C6H2Br2N2O in P212121, no. 19 / PET-OMat-S+D3(BJ) (machine-learned potential) (remark: doubtful: it relaxed to a cell whose proportions differ from the given one's by over 8%) / lowest Γ-point phonon frequency excluding acoustic modes (imaginary reported as negative): 14.92 cm⁻¹
Sr2AsF in R-3m, no. 166 / HSE06 / V/N: 26.4 A^3/atom
C6H11AuCl2S3 in P212121, no. 19, +1% strain applied along the [001] axis / r2SCAN+D3(BJ) / directionally averaged hole effective mass (harmonic mean): 4.899 m_0 / strain energy: 0.067 meV per atom / uniaxial stress σ (positive in tension): 0.173 GPa
lithium ruthenate in Immm, no. 71 / LDA / net magnetization: 0.14 μB/atom
M'-YTaO4 in P2/c, +2.4% shear strain between [010] and [001] / r2SCAN / directionally averaged hole effective mass (harmonic mean): 1.899 m_0 / strain energy: 1.458 meV per atom / tangential stress: 1.584 GPa
WMo3Zr2O16 in P1, no. 1, biaxially strained by +0.5% in the (001) plane / TPSS / computed energy band gap: 3.12 eV
CuNiCo in P4/nmm, no. 129 / r2SCAN / ΔHf: 0.01 eV per atom
AuIrBa2 in R3m, no. 160 / PET-OMat-S (machine-learned potential) / ΔHf: -0.30 eV per atom